DFT results

Calculations on NaSrSCl (space group R3m) with PET-OMat-S (machine-learned potential) yield a formation energy of -1.97 eV/atom.

Calculations on IrAl5 (space group I4/mcm) with r²SCAN yield a formation energy of -0.50 eV/atom.

Calculations on HgZn3S3Se (space group R3m) with GGA-PBEsol yield a formation energy of -0.62 eV/atom.

With MACE-MPA-0 (machine-learned potential), we obtain for PtZn3 (space group P-6m2) a formation energy of -0.21 eV/atom.

Calculations on InGa4Sb3Te3 (space group Pmm2) with optB88-vdW (remark: doubtful: it includes the strain energy of another functional's geometry) yield a formation energy of -0.18 eV/atom.

Calculations on CaZn3O4 (space group P-43m) with GGA-PBEsol yield a formation energy of -1.78 eV/atom.

With HSE, we obtain for Ti3WO8 (space group Immm) a formation energy of -2.82 eV/atom.

With r²SCAN, we obtain for Ca2AgZn (space group P4/mmm) a formation energy of -0.24 eV/atom.

With rev-vdW-DF2, we obtain for HfAgGe (space group P-6m2) a formation energy of -0.19 eV/atom.

With SCAN+rVV10, we obtain for InAl3Sb2As2 (space group Cm) a formation energy of -0.28 eV/atom.

With LDA, we obtain for HgAsP (space group R3m) (remark: doubtful: it includes the strain energy of another functional's geometry) a formation energy of 0.12 eV/atom.

Calculations on Zn3Se2O (space group Cmc21) with HSE (remark: doubtful: it includes the strain energy of another functional's geometry) yield a formation energy of -1.03 eV/atom.

With AM05, we obtain for TeSe2 (space group P41212) (remark: doubtful: it includes the strain energy of another functional's geometry) a formation energy of 0.10 eV/atom.

Calculations on IrCu3Ag2 (space group P-3m1) with OFR2 yield a formation energy of 0.12 eV/atom.

Calculations on ordered GeS1.5Te0.5 (space group P3m1) with rSCAN (remark: doubtful: it includes the strain energy of another functional's geometry) yield a formation energy of -0.13 eV/atom.

Calculations on ScGe2SbSe5 (space group Cm) with WC (remark: doubtful: it includes the strain energy of another functional's geometry) yield a formation energy of -0.61 eV/atom.